With ωB97M-V/SMD//B3LYP-D4, we obtain for the H3PO4-facilitated rupture of the Si–N linkage SiF2-NH by H2O in a cyclic SiF2NH(SiH2NH) cluster model of silicon nitride under aqueous conditions (extra explicit waters: 3, etchant: 1 M, mechanism: associative) (remark: this method missed its lab check) an electronic energy of transition state 6 with respect to the isolated reactants, Si-N cleavage of -122.5 kJ mol⁻¹ and a ΔE_elec of the product complex vs. separated reactants of -176.6 kJ mol⁻¹.